Simulation summary

1. generalized stacking fault at half of the 1/6[11-2] displacement on (111) in a random fcc Cu0.5Au0.5 alloy, neglecting segregation: r²SCAN (remark: not checked against measurements) gamma-surface energy (GSFE) 107 mJ/m²
2. γ-surface point at 50% of the 1/3[1-100] slip vector on (0001) in a disordered hcp Ru0.917Pt0.083 alloy, neglecting segregation: r²SCAN (remark: not checked against measurements) gamma-surface energy (GSFE) 886 mJ/m²
3. γ-surface point at 50% of the 1/3[1-100] slip vector on (0001) in a disordered hcp Ru0.917Ta0.083 alloy, neglecting segregation: RPBE on r2SCAN geometries (remark: not checked against measurements) gamma-surface energy (GSFE) 753 mJ/m²
4. random substitutional bcc Mo0.5Ta0.5 alloy at the midpoint of the (110) GSFE curve for slip vector 1/2[1-11], neglecting segregation: r²SCAN (remark: not checked against measurements) gamma-surface energy (GSFE) 1314 mJ/m²